Calculated properties

Task: estimate the DFT-r2SCAN result for an O atom (bonded to 2 In and 1 Ga; 3.05 Å from the defect) at interstitial H (charge +1; as a hydroxyl; nearest metals Zn at 2.3 Å, Ga at 2.4 Å, Zn at 2.8 Å, In at 3.0 Å and Ga at 3.1 Å) in amorphous InGaZnO<sub>4</sub> (remark: not checked against measurements; a learned potential made the glass; the structure isn't a minimum in HSE06; includes a lasting rearrangement of the glass; without the cell's charged background, about 0.2 eV higher per unit of positive charge; with the core hole its sign may differ).
Answer: O 1s binding energy shift without final-state effects, relative to the O average in the defect-free film -0.33 eV and initial-state contribution to the O 1s binding energy shift, referenced to the same atom with no defect present 0.20 eV